Calculated properties

| Compound | Symmetry | System | Theory | Result |
|---|---|---|---|---|
| Cs2BaP2O7 | R-3m | no spin | DFT (r2SCAN) | calculated band gap 5.1 eV |
| forsterite (Mg2SiO4) | Pnma | neutral O vacancy | r²SCAN with the RPA's correction | energy of a vacancy of O with the RPA's correction 6.50 eV |